compound, space group, method, theoretical E_gap [eV]
Rh2Cu2Zn, R-3m, HSE06, 0.00